DFT results

When triclinic CuDyO8W2 in P-1 is calculated with r2SCAN with spin–orbit coupling (remark: The undoped crystal's own electrons and holes change the coefficient by 10 μV/K or more up to 10¹⁸ per cm³ at 900 K, and the second set's often at heavier doping and lower temperature too. Those values hang on the gap, and on giving electrons and holes the same relaxation time. r2SCAN usually makes a gap too narrow. In the DFT code and without spin-orbit coupling, HSE06 gives these bands a gap of 2.37 eV), the Seebeck coefficient α at 600 K without doping is -574 uV/K and the Seebeck coefficient α at 900 K without doping is -437 uV/K.